cubic zinc beryllium telluride ZnBe₃Te₄ (P4̄3m, no. 215); r2SCAN+rVV10; calculated density 5.26 g/cm³; E_hull (compound itself excluded from the hull) 17 meV/atom; cohesive energy (E_coh) 3.38 eV per atom
triclinic lead zinc palladium fluoride PbZn₆Pd₇F₄₂ (P1, no. 1); r2SCAN0; calculated density 5.14 g/cm³; E_hull (compound itself excluded from the hull) 1 meV/atom
SrSiO3 (P212121); r2SCAN+rVV10; calculated density 3.89 g/cm³; E_hull (compound itself excluded from the hull) 39 meV/atom; cohesive energy (E_coh) 6.34 eV per atom [expt.: SrSiO3 (hexagonal SrSiO3): density 3.65 g/cm³ (single crystal)]
cubic silver iron oxide Ag₂FeO₄ (Fd3̄m, no. 227); r²SCAN; calculated density 6.34 g/cm³; E_hull (compound itself excluded from the hull) 88 meV/atom; cohesive energy (E_coh) 3.74 eV per atom
tetragonal LuAgOTe (P4/nmm, no. 129); r²SCAN; calculated density 8.93 g/cm³; E_hull (compound itself excluded from the hull) 60 meV/atom; cohesive energy (E_coh) 5.01 eV per atom
triclinic MoSeCl (P1̄, no. 2); r2SCAN+rVV10; calculated density 5.54 g/cm³; E_hull (compound itself excluded from the hull) 33 meV/atom; cohesive energy (E_coh) 4.28 eV per atom
cubic Hf₃(BO₃)₄ (I4̄3d, no. 220); r²SCAN; calculated density 5.85 g/cm³; E_hull (compound itself excluded from the hull) 221 meV/atom; cohesive energy (E_coh) 7.04 eV per atom
triclinic Ag₈MnGa₇O₈S₈ (P1, no. 1); r2SCANh; calculated density 5.01 g/cm³; E_hull (compound itself excluded from the hull) 124 meV/atom
tetragonal K₂Ba₃Hf₂O₅ClF₅ (P4/nmm, no. 129); r²SCAN; calculated density 5.59 g/cm³; E_hull (compound itself excluded from the hull) 32 meV/atom; cohesive energy (E_coh) 5.83 eV per atom
monoclinic aluminum titanium oxide AlTi₃O₈ (P2/m, no. 10); r2SCAN+U; calculated density 4.07 g/cm³; E_hull (compound itself excluded from the hull) 96 meV/atom; density of states at the Fermi level 0.30 per eV per atom
orthorhombic intermetallic NbRh₄Zn₅ (Cmmm, no. 65); r²SCAN; calculated density 9.96 g/cm³; E_hull (compound itself excluded from the hull) 25 meV/atom; cohesive energy (E_coh) 4.04 eV per atom; density of states at the Fermi level 0.22 per eV per atom
tetragonal intermetallic Sc₂WAl₃ (P4/mmm, no. 123); r²SCAN; calculated density 5.56 g/cm³; E_hull (compound itself excluded from the hull) 195 meV/atom; cohesive energy (E_coh) 4.70 eV per atom; density of states at the Fermi level 0.58 per eV per atom
orthorhombic scandium germanide ScGe (Cmcm, no. 63); r²SCAN; calculated density 4.80 g/cm³; E_hull (compound itself excluded from the hull) 108 meV/atom; cohesive energy (E_coh) 4.74 eV per atom; density of states at the Fermi level 0.51 per eV per atom
triclinic W₄Sb(N₂)(N₃)₂₃ (P1, no. 1), spin polarisation off; HSE06+D3; calculated density 2.74 g/cm³
monoclinic copper telluride CuTe (Cm, no. 8), spin polarisation off; r²SCAN; calculated density 6.53 g/cm³; cohesive energy (E_coh) 3.17 eV per atom; density of states at the Fermi level 0.416 per eV per atom [expt.: CuTe (Pmmn): cohesive energy 578 kJ/mol (heats of formation); CuTe (orthorhombic, Pmmn): density 7.09 g/cm³ (298 K)]
tetragonal intermetallic Co₅Au₂Al₆ (P4/mmm, no. 123); r²SCAN; calculated density 8.66 g/cm³; E_hull (compound itself excluded from the hull) 23 meV/atom; cohesive energy (E_coh) 4.47 eV per atom; density of states at the Fermi level 0.29 per eV per atom
tetragonal cobalt telluride CoTe (P4/nmm, no. 129); r2SCAN+rVV10; calculated density 7.04 g/cm³; cohesive energy (E_coh) 3.74 eV per atom; density of states at the Fermi level 0.685 per eV per atom [expt.: CoTe (B8, P63/mmc): density 8.77 g/cm³]
monoclinic Cd₂Zn₂PSeSBr (P2₁, no. 4); r²SCAN; calculated density 4.81 g/cm³; E_hull (compound itself excluded from the hull) 33 meV/atom; cohesive energy (E_coh) 2.59 eV per atom
cubic cesium potassium yttrium hydride Cs₂KYH₆ (Fm3̄m, no. 225); r²SCAN; calculated density 2.97 g/cm³; E_hull (compound itself excluded from the hull) 49 meV/atom; cohesive energy (E_coh) 2.43 eV per atom
hexagonal lithium cobalt nitride Li₂CoN (P6/mmm, no. 191); r²SCAN; calculated density 3.33 g/cm³; E_hull (compound itself excluded from the hull) 18 meV/atom; cohesive energy (E_coh) 3.51 eV per atom
rhombohedral sodium mercury telluride Na₁₆Hg₃Te₈ (R3̄m, no. 166); r²SCAN; calculated density 4.08 g/cm³; E_hull (compound itself excluded from the hull) 33 meV/atom; cohesive energy (E_coh) 2.34 eV per atom
hexagonal In₂(CN₂)₃ (P6₃22, no. 182); r²SCAN; calculated density 3.77 g/cm³; cohesive energy (E_coh) 5.17 eV per atom
BiGaO3 (Cmc21); r²SCAN; calculated density 8.38 g/cm³; cohesive energy (E_coh) 4.37 eV per atom
KSrMnTaO6 (F-43m); r2SCAN+rVV10; calculated density 6.54 g/cm³; E_hull (compound itself excluded from the hull) 31 meV/atom; cohesive energy (E_coh) 5.99 eV per atom